[MACE-MPA-0 (machine-learned potential)] Mo2W7 (space group P-3m1): lowest optical phonon at the zone centre (negative if imaginary) = 108.7 cm⁻¹
[SCAN+rVV10] TiTaMg2 (space group P4/mmm, #123) (remark: doubtful: it includes the strain energy of another functional's geometry): formation energy = 0.25 eV per atom
[PET-OMAD-S (machine-learned potential)] TiNb2Mo5 (space group I4/mmm): formation energy = -0.10 eV per atom
[PET-OMat-S (machine-learned potential)] ordered MgSe0.5Te0.5 (space group I-42d, #122), +1.5% (100) biaxial strain: mean lattice thermal conductivity at 300 K = 9.027 W/(m K), lattice thermal conductivity across the c axis at 300 K = 9.196 W/(m K), lattice thermal conductivity along the c axis at 300 K = 8.690 W/(m K), mean lattice thermal conductivity at 300 K with a single isotope of each element = 9.349 W/(m K)
[MS1] V3As (space group Pm-3n, #223), keeping the V3P lattice (remark: doubtful: the average over energy may be far from the value at the Fermi level itself, and can even change the other way): density of states within about 0.2 eV of the Fermi level = 0.462 states/eV per atom
[HSE06] ScZr4Mg (space group Cmmm, #65): formation energy = 0.06 eV per atom
[WC] Ti5Cu3 (space group P-4m2, #115) (remark: doubtful: it includes the strain energy of another functional's geometry): formation energy = -0.04 eV per atom
[PBEsol] Nb5Cr (space group Cmmm), -3.6% biaxial strain in the (010) plane: lowest optical phonon at the zone centre (negative if imaginary) = 119.2 cm⁻¹
[PBEsol] KAlSi (space group P-6m2): formation energy = -0.02 eV per atom
[r2SCAN] Be2Cd3STe4 (space group Imm2, #44), under 2 GPa (remark: without LO-TO splitting): highest zone-center phonon = 541 cm⁻¹
[r2SCAN+rVV10] Ti3Se3S2Te (space group P1): density of states within about 0.2 eV of the Fermi level = 0.228 states/eV per atom
[HISS] Nb2BP (space group P63/mmc, #194): computed band gap = 0.00 eV